Calculated properties

Compound, Space group, Case, Theory, Net moment [μB per atom]
CuZn₄O₅, "R3m, rhombohedral", -, DFT-PBE, 0.00
Cd₃Pr, "R-3m, rhombohedral", +1% isotropic strain within the (0001) plane, DFT-PBE, 0.00
TaMn₂Al, "Fm-3m, cubic", -, DFT (r2SCAN), 0.50
TiBiRu₂O₆, "R3, rhombohedral", "(11-20) plane strained biaxially by +3%, remaining dimensions unchanged", DFT-PBEsol, 0.10